Calculated properties

The neutral As vacancy (site 1 of 2) in ordered GaAs0.75Sb0.25 in Amm2, No. 38 (32-atom simulation cell, with respect to the elemental phases) was studied in DFT (PBEsol) (remark: doubtful), where its formation energy equals 2.46 eV. Within optB88-vdW, the neutral N vacancy (next to 6 Hf) in ordered Hf0.75Zr0.25N in Pm-3m, No. 221 (32-atom simulation cell, with respect to the elemental phases) (remark: doubtful: it includes the strain energy of another functional's geometry) is found to have a formation energy of 3.89 eV. Neutral antisite Te on the Sb sublattice in hexagonal Ge2Sb2Te5 (36-atom simulation cell, with respect to the elemental phases) was studied in PET-MAD-S 1.6 (machine-learned potential) (remark: doubtful: it includes the strain energy of another functional's geometry), where its formation energy equals 0.97 eV. Neutral antisite Se on the Hg sublattice in ordered Cd0.5Hg0.5Se in R3m, No. 160 (28-atom simulation cell, with respect to the elemental phases) was studied in r2SCAN+rVV10 (remark: doubtful: it includes the strain energy of another functional's geometry), where its formation energy equals 1.81 eV.